Calculated properties

Task: estimate the ωB97M(2) with measured sublimation enthalpies result for the reaction MoF6(g) + 3 SiH4(g) → Mo(s) + 3 SiF2(g) + 6 H2(g) (remark: the same calculation in ωB97M-V missed its lab check).
Answer: reaction enthalpy at 298 K -3.53 eV

Task: estimate the HSE06 (relaxed in HSE06) result for an O vacancy in amorphous In-Ga-Zn oxide (In:Ga:Zn = 2:1:1) (171-atom sample no. 2) (remark: a learned potential made the glass; not checked against measurements; corrected for the glass's own relaxation).
Answer: macroscopic migration barrier, highest saddle on the easiest long-range path minus deepest-site energy, q = +2 1.28 eV

Task: estimate the r2SCAN ΔSCF on r2SCAN+rVV10 geometries result for a surface W atom (bonded to 10 W, and to O and C of the adsorbate; 0.1 Å above the adsorbate-free surface's top heavy atom; one of 2 alike) beside intact adsorbed RuCpEt(CO)2 on W(110) (clean surface) (surface concentration Γ = 0.88 nm⁻²) (remark: its lab check passed, but had no case like this).
Answer: W 4f7/2 binding energy (referenced to the Fermi level, calibrated to one measured line) 31.31 eV, W 4f7/2 core-level shift with respect to the substrate line -0.08 eV, W 4f7/2 XPS shift due to initial-state effects, measured from the substrate's own peak 0.08 eV and final-state contribution to the W 4f7/2 core-level shift relative to the substrate peak -0.16 eV

Q: What does r2SCAN ΔSCF give for an In atom (neighbours O at 2.10, 2.12, 2.14, 2.22, 2.24 and 2.32 Å; nearest metal In at 3.07 Å; 2.73 Å from the defect) at interstitial H (charge +1; as a hydroxyl; nearest metals Zn at 2.4 Å, Ga at 2.4 Å, In at 2.6 Å, In at 2.6 Å and In at 2.7 Å) in amorphous In-Ga-Zn oxide (In:Ga:Zn = 1:2:1) (remark: not checked against measurements; a learned potential made the glass; without the cell's charged background, about 0.2 eV higher per unit of positive charge)?
A: The core-electron binding energy shift ΔCEBE of In 3d from the In mean in the defect-free film is 0.13 eV.

Task: estimate the TASK on r2SCAN geometries result for cubic BN (F-43m) with Se on 3.12% of the N sites (2.7×10²¹ cm⁻³) (periodic array of neutral dopants, at the undoped r2SCAN lattice, no spin-orbit coupling) (remark: not checked against measurements).
Answer: E_F − E_C (rigid-band approximation, undoped host at the same electron concentration) 0.785 eV and Fermi-level density of states N(E_F) for the same number of electrons in rigid host bands 5.5e+21 per eV per cm³

Q: What does DD-r2SCAN + one-dimensional multiphonon theory with HSE06 coupling give for an oxygen-site vacancy in theta-alumina (O site surrounded by 3 Al atoms averaging 1.79 Å away, m_tot(q = +1) = 1 μB, m_tot(q = 0) = 0 μB, q = +1 not in its ground-state configuration) (remark: one charge is never the lowest (negative U); such values missed their lab check badly, and real capture can be far faster)?
A: The σ_p (direct multiphonon, 300 K, q = 0) is 9.3e-23 cm².

Q: What does HSE06 hybrid DFT give for a NH2-treated Ga dangling bond (N3 back-bonded) near the SiO2/GaN interface on the polar faces (0.6 Å from the SiO2/Ga-face GaN(0001) interface (interface 1), on the GaN side) (remark: one site in one model; the passivant also bonds to other atoms; its depth differs with its charge)?
A: The net spin magnetic moment in charge state +1 is 1 Bohr magnetons and the largest Hirshfeld atomic magnetic moment, on N, in charge state +1 is 0.71 Bohr magnetons.

Q: What does LAK ΔSCF on r2SCAN geometries give for an In atom (with a share of the trapped electrons; neighbours O at 2.11, 2.14, 2.26 and 2.27 Å; nearest metal In at 3.11 Å; 1.75 Å from the defect) at an O vacancy with one H 3.1 Å away (charge -1; as H on metal; the missing O was bonded to 4 In; the metals nearest to the vacant site are In at 1.7 Å, In at 1.9 Å, In at 2.2 Å, In at 3.1 Å and In at 3.7 Å) in amorphous In-Ga-Zn-O (In:Ga:Zn = 10:1:1) (remark: not checked against measurements; a learned potential made the glass; it may ionize in a larger cell; metals trap two of the electrons, and in HSE06 such forms are almost never as stable as charge +1; without the cell's charged background, about 0.2 eV higher per unit of positive charge)?
A: The core-electron binding energy shift ΔCEBE of In 3d from the In mean in the defect-free film is -0.68 eV.

Q: What does r2SCAN meta-GGA give for palladium at the titanium position in rutile (titanium dioxide) (charge 0, atom: Ti with 6 O at 1.94 to 1.98 Å, 3.6 Å from the defect)?
A: The ground-state Bader charge of Ti is 2.33 e and the Bader charge difference Δq of Ti (defective minus pristine crystal) is -0.01 e.

Task: estimate the HSE06 hybrid DFT result for a zinc interstitial in zinc blende Si0.5Ge0.5 (an ordered alloy, charge +1, spin 1/2, about Td symmetry, nucleus: Ge with 4 Si at 2.40 to 2.41 Å, 4.9 Å from the atom with the most spin, mean of 4 alike) (remark: the isotropic part lacks core polarization).
Answer: smallest-magnitude principal value of the ⁷³Ge hyperfine tensor -27.2 MHz, intermediate-magnitude principal value of the ⁷³Ge hyperfine tensor -27.2 MHz and ⁷³Ge principal hyperfine coupling constant (largest in magnitude) -33.3 MHz

Q: What does r2SCAN meta-GGA give for an extra Ni atom in amorphous AlN (charge +1, mean over cells) (remark: not checked against measurements; a learned potential made the glass; a lower path may be missing)?
A: The barrier to diffuse 10 Å from its lowest-energy site is 2.53 eV.

Q: What does r2SCAN meta-GGA give for Ge at the Cu(111)/TaN(0001) coincidence interface with Ta-terminated WC-type TaN (0.66 nm² of interface per solute atom, surface cell ratio 4:3, relative rotation 30°, residual TaN strain -0.6% / -0.6%) (remark: this method missed its lab check; an idealized interface, with no sites tried inside the TaN; the host has moments that may be an artifact; the conductor would break within itself first)?
A: The Rice-Wang strengthening energy per solute atom (positive = strengthening, negative = embrittling), solute remaining on the TaN surface is -0.69 eV and the change in work of separation per unit area, solute on the TaN fracture surface is -0.17 J m⁻².